Calculated properties

compound & symmetry & method & bulk modulus B [GPa] \\
\hline
InGeSbO6 & P312 & r2SCAN meta-GGA & 184 \\
Cd3IrO6 & R-3 & r2SCAN meta-GGA & 128 \\
Fe$_{10}$Si$_2$Sm & Immm & r2SCAN meta-GGA & 133 \\
V$_{33}$Cr$_3$B$_{16}$As$_6$ & I4 & r2SCAN meta-GGA & 245 \\
Cu$_2$PdO$_3$ & Cccm & r2SCAN+U+rVV10 & 175 \\
Y2Rh3AuHg2 & Pmmm & r2SCAN+rVV10 & 138 \\
Mn$_2$AlSn$_3$Si$_3$ & Cmcm & r2SCAN meta-GGA & 82 \\
HfTi$_{10}$MnB$_{24}$ & Cmmm & r2SCAN meta-GGA & 251 \\
Mn$_2$Co$_4$AlSi & P4/mmm & r2SCAN meta-GGA & 219 \\
Y3Rh2Sb3 & R-3m & r2SCAN meta-GGA & 94 \\
Rh$_4$SnTe$_3$ & P6$_3$/mmc & r2SCAN meta-GGA & 138 \\
FeV(BO$_3$)$_2$ & P2/c & r2SCAN+U & 200 \\
HfMn$_4$Si$_3$ & Cmcm & r2SCAN meta-GGA & 133 \\
TiMo$_6$S$_8$ & R-3 & GGA-PBEsol & 107 \\
BaCuInF$_7$ & C2/c & r2SCAN+U & 54 \\
Sn$_2$TcO$_6$ & Pbcn & r2SCAN meta-GGA & 211 \\